Computed values

We ran HSE06 ΔSCF on r2SCAN+rVV10 geometries on a Cl atom (in AlCl2; bonded to Al) of the adsorbed product of the step O-H* + AlCl3 → O-AlCl2* + HCl on hydroxyl-covered monoclinic HfO₂(001) with a bridging OH density of 7.6 × 10¹⁴ cm⁻² (adsorbed at a surface density of 0.95 × 10¹⁴ per cm²) (remark: its lab check passed, but had no case like this; the product may have lower forms) and found that its BE(Cl 2p3/2) relative to E_vac of the surface prior to adsorption (single-line experimental calibration) is 203.54 eV.